First-principles data

According to PBEsol+SOC, LaNiO4 (space group P-1, triclinic) (-2% [001] uniaxial strain) has a DOS within ~0.2 eV of EF of 0.519 states/eV per atom, a max. atomic spin moment ms of 0.503 μB and a maximum magnitude of the site-projected orbital moment of 0.070 μB.

At the PBEsol+DMFT level, Cu2NiPbO4 (space group P2/m, monoclinic) (in the Cu2NiSnO4 lattice) shows a calculated E_gap of 0.29 eV.

According to r²SCAN, Ti2ZnGa3 (space group R-3m, rhombohedral) has a volumetric mass density of 6.801 g cm⁻³, a mean nearest-neighbor separation of 2.642 angstrom, a cell parameter a of 5.083 angstrom, a lattice constant c of 12.12 angstrom and a ⟨dNN⟩ (Ti site, 16-fold coordination) of 2.987 angstrom.

At the HSE level, LaPtGeN (space group P4/nmm, tetragonal) shows an atomic volume of 17.4 Å3/atom.

At the BEEF-vdW level, AuPd2 (space group I4/mmm, tetragonal) shows an atomic volume of 16.7 Å3/atom.

According to r²SCAN, Ag2CdSiS2Te2 (space group Fmm2) has a calculated E_gap of 0.42 eV.

According to GGA-PBEsol, HgO (space group R3m, rhombohedral) (in the CdO lattice) has a DOS within ~0.2 eV of EF of 0.110 states/eV per atom.

At the mBEEF level, FeRh2In (space group R-3m, rhombohedral) (remark: not the ground state) shows a calculated E_gap of 0.00 eV.

According to HSE, CdZn4S3Te2 (space group R3m) (at 4 GPa) has a lowest zone-center optical phonon frequency (negative if imaginary) of 25.63 1/cm.

At the HSE level, AlBAs2 (space group P-4m2, tetragonal) shows a calculated E_gap of 1.20 eV.

According to r²SCAN, ordered Al0.8Ga0.2N (space group Immm, orthorhombic) ((001) in-plane biaxial strain of -1.2%) has a calculated minimum direct energy gap of 4.115 eV.

At the HSE level, GeC (space group P-6m2, hexagonal) ((0001) in-plane biaxial strain of -2%) shows a calculated minimum direct energy gap of 2.904 eV.